At the RPBE on r2SCAN+rVV10 geometries level, a short-circuited RuAl(110)/Hf0.5Zr0.5O2(001)/RuAl(110) capacitor with a ferroelectric Pca2_1 film (8 cation planes thick, ordered alloy, CsCl-type RuAl strained to fit the film, abrupt single-domain model, polarization counted from cubic fluorite, with 1/2 O removed and 1/2 F added for each outermost cation at its top interface, polarized away from the top interface) (remark: the same calculation in HSE06 missed its lab check) shows an electron barrier (interface that the polarization points away from) of 1.34 eV, an electron barrier (interface that the polarization points toward) of 1.52 eV, a hole barrier (interface that the polarization points away from) of 2.82 eV and a hole barrier (interface that the polarization points toward) of 2.64 eV. At the r2SCAN+rVV10 level, the Ir(111)/Pca2_1-Hf0.5Zr0.5O2(111)/Ir(111) junction in short circuit (6 cation planes thick, ordered alloy, fcc Ir strained to fit the film, abrupt single-domain model, polarization counted from cubic fluorite, with 1/2 H added for each outermost cation at its top interface, polarized toward the top interface) (remark: the same calculation in HSE06 missed its lab check) shows an electron barrier (interface that the polarization points away from) of 2.10 eV, an electron barrier (interface that the polarization points toward) of 2.02 eV, a hole barrier (interface that the polarization points away from) of 2.49 eV and a hole barrier (interface that the polarization points toward) of 2.58 eV.